1. AlWNb$_{2}$C$_{2}$ [P6$_{3}$mc], neutral vacancy on the C sublattice (next to 6 Nb), 48-atom cell, μ$_{i}$ = μ$_{i}$(pure element): PET-OMat-S (machine-learned potential) E$_{form}$ 1.13 eV
2. ordered In$_{0.4}$Al$_{0.6}$P$_{0.4}$Sb$_{0.6}$ [Cm], neutral O interstitial, 30-atom cell, μ$_{i}$ = μ$_{i}$(pure element): MACE-MPA-0+D3(BJ) (machine-learned potential) E$_{form}$ -3.14 eV
3. ZnCuRhY$_{3}$Mg$_{3}$ [P3], neutral vacancy on the Y sublattice, 27-atom cell, μ$_{i}$ = μ$_{i}$(pure element): optB88-vdW (remark: doubtful: it includes the strain energy of another functional's geometry) E$_{form}$ 2.72 eV
4. VTi$_{2}$ZrS$_{8}$ [P$\bar{1}$], neutral vacancy on the S sublattice (site 3 of 4), 36-atom cell, μ$_{i}$ = μ$_{i}$(pure element): SevenNet-l3i5 (machine-learned potential) E$_{form}$ 1.30 eV
5. Pd$_{9}$FeMg$_{2}$ [P4/mmm], neutral Mg antisite on the Pd site (site 3 of 4), 48-atom cell, μ$_{i}$ = μ$_{i}$(pure element): MACE-MPA-0 (machine-learned potential) E$_{form}$ -1.02 eV
6. AuSrF$_{4}$ [I4/mcm], neutral Au self-interstitial, 24-atom cell, μ$_{i}$ = μ$_{i}$(pure element): PBEsol E$_{form}$ 1.66 eV
7. Rh$_{5}$W [Amm2], neutral vacancy on the Rh sublattice (site 2 of 5), supercell of 36 atoms, under tungsten-rich conditions: r²SCAN+SOC (remark: doubtful: it includes the strain energy of another functional's geometry) E$_{form}$ 1.78 eV
8. LaIrAs2 [R-3m], neutral As-on-Ir antisite, 32-atom cell, from the pure elements: BEEF-vdW (remark: doubtful: it includes the strain energy of another functional's geometry) E$_{form}$ 2.72 eV